Task: estimate the RPBE result for Mo on the Ni site at the Σ11 (113)[1-10] symmetric tilt grain boundary in fluorite NiSi₂ (areal solute density 1/0.72 nm⁻²) (remark: not checked against measurements).
Answer: solute segregation energy to the energetically preferred site from a substitutional site in bulk NiSi₂ (negative if bound) -0.75 eV